Calculated properties

Calculations on Cu on the Hg site (CuHg) in orthorhombic Hg2RbF5 [#71] (1 in every 10 substituted) with LDA yield a total spin moment ms of the cell of 1 μ_B and a largest local magnetic moment (spin contribution) of 0.640 μ_B. With PBEsol, we obtain for the neutral O vacancy (VO) (site 1 of 3) in double perovskite WCoCa2O6 (40-atom simulation cell, with respect to the elemental phases) a defect formation energy of 4.42 eV. Calculations on the (11-20) facet of rhombohedral Al5CuCo [#160] (thickness t = 7.0 Å) with vdW-DF-C09 yield a calculated band gap of 0.00 eV. Calculations on a neutral Ar interstitial defect (Ar_i) in tetragonal RuSc4Mg3 [#123] (32-atom simulation cell, with respect to the elemental phases) with LDA (remark: doubtful: it includes the strain energy of another functional's geometry) yield a defect formation energy of 4.02 eV.